Ga_In–Oᵢ in bixbyite indium(III) oxide (charge +2, on the In site with 6 O at 2.13 to 2.23 Å, atom: O with 2 O at 1.45 to 1.46 Å and 1 Ga at 1.94 Å, part of the defect) was studied in PBEsol ΔSCF on r²SCAN geometries (remark: such values missed their lab check; less sure, as charge may have moved towards the hole), where its ΔBE(O 1s) vs. defect-free bulk equals 5.84 eV.
Within r²SCAN ΔSCF on r²SCAN+rVV10 geometries, a C atom (in C2H6N; bonded to 3 H and N; one of 2 alike) of the adsorbed product of the step SiMe2(NMe2)2 → SiMe2(NMe2)* + NMe2* on bare TiN(100) (coverage 0.86 per nm²) (remark: not checked against measurements; the product may have lower forms) is found to have an initial-state part of the C 1s shift (relative to C bonded to 3 H and N in gaseous SiMe2(NMe2)2, after adding the adsorbate-free surface's work function) of -0.09 eV.
A self-supporting film (orientation (100), thickness 0.52 nm) of tetragonal tantalum arsenide (space group I4₁md) (number of atomic layers N = 3) was studied in RPBE on rescaled r²SCAN geometries (remark: this method missed its lab check on elements' work functions), where its work function equals 4.51 eV.
Within rev-vdW-DF2, solid Ni(C6H9O2)2 (C6H9O2 has SMILES CC(=O)C(C)=C(C)[O-]) (molecular crystal, space group P-1, 1 formula unit per primitive cell) is found to have an average Ni–O bond length of 1.837 Å, a closest approach of carbon and hydrogen atoms in different molecules of 2.73 Å, a minimum intermolecular H–H distance of 2.19 Å, a closest approach of oxygen and hydrogen atoms in different molecules of 2.65 Å and a closest approach of nickel and carbon atoms in different molecules of 3.25 Å.